Simulation summary

Q: What does r²SCAN+rVV10 give for amorphous In0.83Sn0.17O1.585 (remark: a learned potential made the glass; this method failed its lab check; its conductivities tend to be low)?
A: The AF thermal conductivity at 300 K is 0.804 W m⁻¹ K⁻¹ and the thermal diffusivity (300 K) is 0.324 mm²/s.

Task: estimate the r²SCAN+rVV10 result for amorphous Si54Al24Y22 oxynitride with 18% N (remark: a learned potential made the glass; this method failed its lab check; its conductivities tend to be low).
Answer: AF thermal conductivity at 300 K 0.884 W m⁻¹ K⁻¹ and thermal diffusivity (300 K) 0.432 mm²/s

Task: estimate the r²SCAN+rVV10 result for amorphous Si0.28Sr0.26Al0.23Zr0.23O1.625 (remark: a learned potential made the glass; this method failed its lab check; its conductivities tend to be low).
Answer: AF thermal conductivity at 300 K 0.701 W m⁻¹ K⁻¹ and thermal diffusivity (300 K) 0.340 mm²/s

Q: What does r²SCAN+rVV10 give for amorphous Si53Mg47 oxynitride with 41% N (remark: a learned potential made the glass; this method failed its lab check; its conductivities tend to be low)?
A: The AF thermal conductivity at 300 K is 1.20 W m⁻¹ K⁻¹ and the thermal diffusivity (300 K) is 0.524 mm²/s.

Task: estimate the r²SCAN+rVV10 result for amorphous Al0.7Si0.3OxNy (N/(N+O) = 0.39) (remark: a learned potential made the glass; this method failed its lab check; its conductivities tend to be low).
Answer: AF thermal conductivity at 300 K 1.41 W m⁻¹ K⁻¹ and thermal diffusivity (300 K) 0.611 mm²/s

Q: What does r²SCAN+rVV10 give for amorphous Ge15In17Se68 (remark: a learned potential made the glass; this method failed its lab check; its conductivities tend to be low)?
A: The AF thermal conductivity at 300 K is 0.155 W m⁻¹ K⁻¹ and the thermal diffusivity (300 K) is 0.115 mm²/s.

Q: What does r²SCAN+rVV10 give for amorphous As21Ge15Te64 (remark: a learned potential made the glass; this method failed its lab check; its conductivities tend to be low)?
A: The AF thermal conductivity at 300 K is 0.130 W m⁻¹ K⁻¹ and the thermal diffusivity (300 K) is 0.109 mm²/s.